Simulation summary

Rh<sub>6</sub>W<sub>5</sub>Hf<sub>5</sub>Mg<sub>2</sub> in No. 164 / PBE / density 13.67 g/cm³ / energy above competing phases 78 meV/atom / cohesive energy 6.71 eV/atom / states at Fermi level 0.56 per eV per atom